trigonal Cd1 Se1 Te2 Zn2 in P3m1 / PET-OMat-S+D3(BJ) (machine-learned potential) / energy of mixing from CdZn2Se3 and CdZn2Te3 in the P3m1 structure 27.43 meV/atom